DFT results

Rb2SbCl6(111) slab (space group Fm-3m, no. 225), 5.8 Å slab / r2SCAN / work function Φ 5.3 eV
ordered Y3In0.5Al0.5N4 (space group C2/m, no. 12), C_N center (site 3 of 4), x_C = 6.25% / r2SCAN / total spin magnetic moment of the cell 1 μ_B / maximum site-projected spin moment 0.403 μ_B
Co2PtCu2Al5 (space group P4mm), neutral Al vacancy (site 1 of 5), 40-atom cell, from the pure elements / PET-OMat-S (machine-learned potential) / defect formation enthalpy ΔH_f 2.0 eV
MgCNi3 (space group R-3m, no. 166), N_C center, 1 out of 7 / PBE / ΔE_sub -0.2 eV
NiMoSi (space group F-43m, no. 216), Pd_Ni center, 1 out of 8 / rSCAN / density of states within about 0.4 eV of the Fermi energy 0.810 states/eV per atom / spin polarization near the Fermi level 11.60 % / total spin magnetic moment of the cell 4.36 μ_B / maximum site-projected spin moment 0.488 μ_B
CuFe3Y6 (space group P-3, no. 147) / MACE-MPA-0 (machine-learned potential) / Hill shear modulus 20.47 GPa / aggregate Young's modulus Y (VRH) 54.48 GPa / highest Γ-point phonon frequency of the simulation cell 308.8 cm^-1 / mixing enthalpy with respect to P63/m Y3Cu2 and P63/m Y3Fe2 39.2 meV/atom / VRH Poisson's ratio 0.330 / v_L (polycrystal) 3.834 km/s
A15 V3Si (space group Pm-3n), Hf substituting for V, 1 in 24 / optB88-vdW / density of states within about 0.4 eV of the Fermi energy 1.249 states/eV per atom
w-BN (space group P63mc), (11-20) surface, 3.8 Å film / revPBE (remark: doubtful: it includes the strain energy of another functional's geometry) / E_surf 2.2 J/m²
ScIn2N3 (space group Cmc21), (100) surface, 16.0 Å film / r2SCAN / E_surf 1.5 J/m²
PbFCl (space group Pmmn), Se substituting for F, under -2% of biaxial strain in the (100) plane, 1 in 8 / r2SCAN+rVV10 / total spin magnetic moment of the cell 1 μ_B / maximum site-projected spin moment 0.419 μ_B
FeNaO2 (space group C2/m, no. 12), Pb_Na center, 1 out of 8 / PBEsol / lattice parameter a 5.351 Å / unit-cell parameter b 3.010 Å / lattice parameter c 5.669 Å / doped-site bond distance d_avg, averaged over the 6 nearest neighbours 2.426 Å / relative variation of the volume per atom 3.048 %
BP, (110)-oriented slab, ~8 Å thick / revPBE / EA 5.1 eV
zinc-blende GeC (space group F-43m, no. 216) / PBE / mixing energy relative to C and Ge in the Fd-3m structure 378.1 meV/atom
CSi4(110) slab (space group C2/m, no. 12), 7.1 Å slab / LDA (remark: doubtful: it includes the strain energy of another functional's geometry) / E_surf 1.2 J/m²
cristobalite-type BAsO4(100) slab, 4.5 Å slab / PBE (remark: doubtful: it includes the strain energy of another functional's geometry) / E_surf 1.3 J/m²
InAlMgO4 (space group R3m) / PBEsol (remark: doubtful) / hole effective mass m_h* harmonically averaged over directions 2.551 m_0
Ni2CoSi6(001) slab (space group Immm, no. 71), 11.4 Å slab / PBE / work function Φ 4.8 eV
AlAg(11-20) slab (space group R-3m, no. 166), 4.4 Å slab / EAM (force field) / E_surf 1.2 J/m²
VS2 (space group P-3m1, no. 164), 2D sheet, 4L / LDA / work function Φ 5.7 eV
SnTiO4 (space group I41md) / HSE06 / theoretical energy gap 3.3 eV
rutile HfO2(100) slab, 4.9 Å slab / HSE06@PBE / EA 3.0 eV [measured: HfO2 (phase not stated): electron affinity = 2.5 eV]
Sc4AlInN6 (space group Cm) / B3LYP / theoretical energy gap 2.2 eV
ordered Bi2Te1.5S0.5Se (space group Pm, no. 6) / PBE+D3(BJ) / density 7.714 g/cm3 / average distance from each atom to its closest neighbor 2.915 Å / lattice parameter a 7.351 Å / unit-cell parameter b 4.243 Å / lattice parameter c 10.03 Å / cell angle beta (conventional cell) 104.3 °
K2GeF6 (space group P-3m1), (10-10) surface, 19.5 Å film / PBEsol / ionisation energy 7.4 eV